Computed values

DFT-r2SCAN predicts that tetragonal germanium arsenide has a mean Bader basin volume (Ge) of 18.0 Å³ and a mean Bader basin volume (As) of 22.7 Å³.